Task: estimate the hybrid DFT (HSE06) result for a neutral F interstitial defect (F_i) in cadmium mercury zinc sulfide (CdHgZnS3) (P3m1, #156) (24-atom host supercell) (remark: doubtful).
Answer: cell spin magnetic moment 0.000 Bohr magnetons and maximum local spin moment 0.000 Bohr magnetons

Q: What does DFT (PBEsol) give for a neutral Al-on-As antisite (Al_As) (site 1 of 7) in ordered In0.125Al0.875As0.875Sb0.125 (Cm, #8) (48-atom host supercell) (remark: doubtful)?
A: The cell spin magnetic moment is 0.500 Bohr magnetons and the maximum local spin moment is 0.072 Bohr magnetons.

Task: estimate the hybrid DFT (HSE06) result for a neutral H interstitial in Cs5F4Cl (C2/m) (30-atom cell) (remark: doubtful).
Answer: cell spin magnetic moment 1 Bohr magnetons

Q: What does DFT-LDA give for the neutral Ag self-interstitial (Ag_i) in cesium scandium silver fluoride (Cs2ScAgF6) (Fm-3m, #225) (40-atom host supercell) (remark: doubtful)?
A: The cell spin magnetic moment is 0.470 Bohr magnetons and the maximum local spin moment is 0.206 Bohr magnetons.

Task: estimate the optB88-vdW result for Ga on the Si site (Ga_Si) (site 1 of 2) in δ′-strontium metasilicate (on 1 of 8 sublattice sites).
Answer: cell spin magnetic moment 1 Bohr magnetons and maximum local spin moment 0.488 Bohr magnetons

Task: estimate the r2SCAN+rVV10 result for the neutral vacancy (Vac_P) (site 4 of 4) in phosphorus (P) (Amm2, #38) (24-atom host supercell).
Answer: cell spin magnetic moment 1 Bohr magnetons and maximum local spin moment 0.290 Bohr magnetons

Q: What does DFT (PBEsol) give for a neutral Al-on-Ta antisite (Al_Ta) in intermetallic LiTaCoAl (F-43m, #216) (32-atom host supercell) (remark: doubtful: the moment doesn't fit the electron count, so bands are partly filled on this k-mesh)?
A: The cell spin magnetic moment is 1.405 Bohr magnetons and the maximum local spin moment is 0.144 Bohr magnetons.

Task: estimate the DFT (PBEsol) result for In on the Sn site (In_Sn) (site 2 of 2) in ordered Sr0.25Ca0.75SnO3 (Pm, #6) (on 1 of 8 sublattice sites).
Answer: cell spin magnetic moment 0.923 Bohr magnetons and maximum local spin moment 0.118 Bohr magnetons

Q: What does DFT (r2SCAN) give for a neutral F interstitial defect (F_i) in ordered MoS0.25Se0.5Te1.25 (P3m1, #156) (36-atom host supercell) (remark: doubtful)?
A: The cell spin magnetic moment is 0.370 Bohr magnetons and the maximum local spin moment is 0.096 Bohr magnetons.

Task: estimate the optB88-vdW result for Y on the Ca site (Y_Ca) in strontium calcium germanide (SrCaGe) (P4/nmm, #129) (on 1 of 8 sublattice sites) (remark: doubtful: the moment doesn't fit the electron count, so bands are partly filled on this k-mesh).
Answer: cell spin magnetic moment 0.777 Bohr magnetons and maximum local spin moment 0.088 Bohr magnetons

Task: estimate the PBEsol+SOC result for a neutral Al vacancy defect (Vac_Al) (next to 4 P) in ordered AlP0.75As0.25 (Pmm2, #25) (32-atom host supercell) (remark: doubtful: the moment doesn't fit the electron count, so bands are partly filled on this k-mesh).
Answer: cell spin magnetic moment 1.889 Bohr magnetons, maximum local spin moment 0.183 Bohr magnetons and largest absolute orbital contribution to an atom's magnetic moment 0.001 Bohr magnetons

Q: What does PBEsol+U give for Li on the Si site (Li_Si) in LSO (Lu2SiO5) (P2_1/c, #14) (on 1 of 4 sublattice sites)?
A: The cell spin magnetic moment is 3 Bohr magnetons and the maximum local spin moment is 0.699 Bohr magnetons.

Task: estimate the DFT (r2SCAN) result for Re on the In site (Re_In) in IGZO (InGaZnO4) (R3m, #160) (on 1 of 4 sublattice sites) (remark: doubtful: the moment doesn't fit the electron count, so bands are partly filled on this k-mesh).
Answer: cell spin magnetic moment 2.688 Bohr magnetons and maximum local spin moment 2.321 Bohr magnetons

Q: What does r2SCAN+D3(BJ)-ATM give for Si substituting for As (site 2 of 2) in Ba2GeAs2 (P21/c) (1 in 16)?
A: The cell spin magnetic moment is 1 Bohr magnetons and the maximum local spin moment is 0.151 Bohr magnetons.

Q: What does DFT-LDA give for In on the Sn site (In_Sn) (site 1 of 4) in ordered Sn0.8Ge0.2S0.8Se0.2 (Cm, #8) (on 1 of 12 sublattice sites) (remark: doubtful)?
A: The cell spin magnetic moment is 0.120 Bohr magnetons and the maximum local spin moment is 0.022 Bohr magnetons.

Task: estimate the r2SCAN+rVV10 result for Co on the Cd site (Co_Cd) in chalcopyrite cadmium germanium phosphide (on 1 of 10 sublattice sites).
Answer: cell spin magnetic moment 3 Bohr magnetons and maximum local spin moment 2.146 Bohr magnetons

Task: estimate the LAK result for a neutral Fr vacancy defect (Vac_Fr) in Fr2NaAsBr6 (Fm-3m, #225) (40-atom host supercell).
Answer: cell spin magnetic moment 1 Bohr magnetons and maximum local spin moment 0.032 Bohr magnetons

Task: estimate the DFT (r2SCAN) result for a neutral Cr-on-Rh antisite (Cr_Rh) in intermetallic CrIr2Rh (I-4m2, #119) (32-atom host supercell) (remark: doubtful).
Answer: cell spin magnetic moment 16.11 Bohr magnetons

Q: What does DFT (PBEsol) give for Se on the P site (Se_P) in wurtzite-derived Mg2PN3 (on 1 of 6 sublattice sites)?
A: The cell spin magnetic moment is 1 Bohr magnetons and the maximum local spin moment is 0.292 Bohr magnetons.

Task: estimate the r2SCAN+rVV10 result for Ni on the Cu site (Ni_Cu) in intermetallic WPt9Cu2 (P4/mmm, #123) (on 1 of 8 sublattice sites) (remark: doubtful).
Answer: cell spin magnetic moment 1.885 Bohr magnetons

Q: What does LAK give for Al on the Ge site (Al_Ge) in a sheet of germanium monoxide (GeO) (25% Al doping)?
A: The cell spin magnetic moment is 1 Bohr magnetons and the maximum local spin moment is 0.178 Bohr magnetons.

Q: What does DFT (PBEsol) give for Hg on the Ga site (Hg_Ga) in intermetallic TiCoPdGa (F-43m, #216) (on 1 of 8 sublattice sites) (remark: doubtful: the cells may be in different spin or electronic states, so their differences needn't come from the stated change)?
A: The cell spin magnetic moment is 0.097 Bohr magnetons.

Q: What does DFT (PBEsol) give for Cu on the Cd site (Cu_Cd) (site 2 of 6) in ordered CdS0.875Se0.125 (Pmm2, #25) (on 1 of 16 sublattice sites) (remark: doubtful: the moment doesn't fit the electron count, so bands are partly filled on this k-mesh)?
A: The cell spin magnetic moment is 0.634 Bohr magnetons and the maximum local spin moment is 0.213 Bohr magnetons.

Task: estimate the PBEsol+SOC result for a neutral Zn vacancy in MgZnS2 (I-42d) (32-atom cell) (remark: doubtful: the moment doesn't fit the electron count, so bands are partly filled on this k-mesh).
Answer: cell spin magnetic moment 1.846 Bohr magnetons, maximum local spin moment 0.242 Bohr magnetons and largest absolute orbital contribution to an atom's magnetic moment 0.003 Bohr magnetons

Q: What does PBEsol+SOC give for Ir on the Ge site (Ir_Ge) in rutile germanium dioxide (P4_2/mnm, #136) (on 1 of 8 sublattice sites) (remark: doubtful: the moment doesn't fit the electron count, so bands are partly filled on this k-mesh)?
A: The cell spin magnetic moment is 0.683 Bohr magnetons, the maximum local spin moment is 0.414 Bohr magnetons and the largest absolute orbital contribution to an atom's magnetic moment is 0.227 Bohr magnetons.

Q: What does DFT (r2SCAN) give for Hf on the Sc site (Hf_Sc) in wolframite-type scandium niobate (P2/c, #13) (on 1 of 4 sublattice sites)?
A: The cell spin magnetic moment is 1 Bohr magnetons and the maximum local spin moment is 0.430 Bohr magnetons.

Q: What does DFT (r2SCAN) give for a neutral Hf vacancy defect (Vac_Hf) in lanthanum hafnium zirconium oxide (La2HfZrO7) (Imma, #74) (44-atom host supercell)?
A: The cell spin magnetic moment is 4 Bohr magnetons and the maximum local spin moment is 0.699 Bohr magnetons.

Task: estimate the r2SCAN+rVV10 result for Mn substituting for V in Ta2NbVN4 (P-6m2) (1 in 4) (remark: doubtful: the moment doesn't fit the electron count, so bands are partly filled on this k-mesh).
Answer: cell spin magnetic moment 1.293 Bohr magnetons and maximum local spin moment 3.571 Bohr magnetons

Q: What does r2SCAN+rVV10 give for a neutral Co vacancy defect (Vac_Co) in intermetallic Be4CoAl (F-43m, #216) (48-atom host supercell)?
A: The cell spin magnetic moment is 1 Bohr magnetons and the maximum local spin moment is 0.176 Bohr magnetons.

Task: estimate the r2SCAN+rVV10 result for a neutral B vacancy in TaMnB4 (P6/mmm) (48-atom cell) (remark: doubtful).
Answer: cell spin magnetic moment 1.085 Bohr magnetons

Q: What does DFT (PBEsol) give for a neutral F vacancy defect (Vac_F) (3-fold site) in orthorhombic bismuth trifluoride (32-atom host supercell) (remark: doubtful)?
A: The cell spin magnetic moment is 0.111 Bohr magnetons and the maximum local spin moment is 0.008 Bohr magnetons.

Task: estimate the r2SCAN+D3(BJ) result for a neutral Sc vacancy defect (Vac_Sc) in scandium molybdenum oxide (Sc2MoO6) (P4_2/mnm, #136) (36-atom host supercell).
Answer: cell spin magnetic moment 1 Bohr magnetons and maximum local spin moment 0.924 Bohr magnetons